Ba<sub>2</sub>HfS<sub>4</sub> (I4/mmm, #139); r2SCANh; ΔE<sub>f</sub> -2.28 eV per atom
Sr<sub>2</sub>Mn<sub>2</sub>O<sub>5</sub> (Pbam, #55); r2SCAN+U; ΔE<sub>f</sub> -2.61 eV per atom